DFT results

* Sc0.6Hf0.4O1.7 deposited on 4H-SiC: r2SCAN with hybrid band edges (remark: a learned potential made the glass; this method failed a lab check: barrier for electrons) conduction band offset (CBO, the insulator minus the semiconductor) 0.770 eV
* zinc/CdZnTe2(001) stack: r2SCAN with HSE06 band edges (remark: this method failed a lab check: a barrier's change between two contacts on one III–V crystal; this method failed a lab check: a barrier's change between two nitrides or other such compounds on Si or Ge) n-type Schottky barrier 0.408 eV, p-type Schottky barrier 1.07 eV
* hexagonal carbon(0001)/barium peroxide (110) Schottky contact: r2SCAN+rVV10 with HSE06 band edges (remark: this method failed a lab check: a barrier's change between two metals on one substrate) n-type Schottky barrier 2.73 eV, p-type Schottky barrier 1.13 eV
* ruthenium(10-10)/germanium difluoride (101) Schottky contact: r2SCAN+rVV10 with HSE06 band edges (remark: this method failed a lab check: a barrier's change between two metals on one substrate) n-type Schottky barrier 2.44 eV, p-type Schottky barrier 2.70 eV